{"formula": "Cd2ZnS2Te", "sg": "Imm2", "xc": "PBEsol", "bulk modulus [GPa]": 57}
{"formula": "YZnSbO", "sg": "P4/nmm", "xc": "PBEsol", "bulk modulus [GPa]": 74}
{"formula": "Sr6ZrO8", "sg": "Fm-3m", "xc": "vdW-DF2", "bulk modulus [GPa]": 82}
{"formula": "La8AuZn2", "sg": "C2/m", "xc": "PET-OMAD-S (machine-learned potential)", "bulk modulus [GPa]": 39}
{"formula": "BaAl2Ti2O8", "sg": "P-3", "xc": "rigid-ion Morse (force field)", "bulk modulus [GPa]": 66}
{"formula": "Cd3SnPb2As3Sb3", "sg": "Cm", "xc": "r2SCAN", "bulk modulus [GPa]": 42}
{"formula": "Nb2Mo2AlC3", "sg": "P6_3/mmc", "xc": "HSE06", "bulk modulus [GPa]": 248}
{"formula": "SrRhPdP2", "sg": "I-4m2", "xc": "MACE-MPA-0 (machine-learned potential)", "bulk modulus [GPa]": 100}
{"formula": "BaScIrO6", "sg": "P312", "xc": "SevenNet-l3i5 (machine-learned potential)", "bulk modulus [GPa]": 67}
{"formula": "ZrNb3C3", "sg": "R3m", "xc": "MACE-MPA-0 (machine-learned potential)", "remark": "doubtful: the cell is unstable against strain in DFT", "bulk modulus [GPa]": 231}
{"formula": "Fr2KCl3", "sg": "P-3m1", "xc": "r2SCAN", "bulk modulus [GPa]": 15}
{"formula": "MgIr2Zn6", "sg": "R-3m", "xc": "PBEsol", "bulk modulus [GPa]": 151}
{"formula": "Al2SiS", "sg": "I-42d", "xc": "LDA", "bulk modulus [GPa]": 72}
{"formula": "Ca3Mg4", "sg": "P6_3/m", "xc": "MEAM (force field)", "bulk modulus [GPa]": 30}
{"formula": "InAlS2", "sg": "P-1", "xc": "PET-OMat-S (machine-learned potential)", "bulk modulus [GPa]": 15}
{"formula": "Sc8P2As2Bi3Sb", "sg": "C2/m", "xc": "PET-OMat-S (machine-learned potential)", "bulk modulus [GPa]": 72}
{"formula": "SbTeBr", "sg": "P3m1", "xc": "rVV10", "bulk modulus [GPa]": 27}
{"formula": "Ca2HgO3", "sg": "Immm", "xc": "PBEsol", "bulk modulus [GPa]": 118}
{"formula": "ScZr3Ru4", "sg": "R-3m", "xc": "MACE-MPA-0 (machine-learned potential)", "bulk modulus [GPa]": 179}
{"formula": "BaMg2AuAg", "sg": "I4mm", "xc": "PBEsol", "bulk modulus [GPa]": 46}
{"formula": "ordered Al0.75Ga0.25Sb0.25As0.75", "sg": "R3m", "xc": "r2SCAN", "bulk modulus [GPa]": 69}
{"formula": "Zr3TiMoC4", "sg": "Cm", "xc": "MACE-MPA-0 (machine-learned potential)", "bulk modulus [GPa]": 205}
{"formula": "ScHfZn2", "sg": "Fm-3m", "xc": "PET-OMAD-S (machine-learned potential)", "bulk modulus [GPa]": 96}
{"formula": "Rb2Hg2SnI4", "sg": "I4/mmm", "xc": "PBEsol", "bulk modulus [GPa]": 16}